First-principles data

Compound  Space group  Functional  Result  experiment
CsCl-type thallous chloride  -  r²SCAN  length of lattice vector a 3.835 Å; density ρ 7.059 g/cm3; mean distance to the closest neighbouring atom 3.321 Å  a = 3.84 Å, density = 7.004 g/cm³ (cubic)
Ga2AlPAs2  P3m1  r²SCAN  length of lattice vector a 3.960 Å; cell length c 9.703 Å; density ρ 4.375 g/cm3; mean distance to the closest neighbouring atom 2.410 Å  -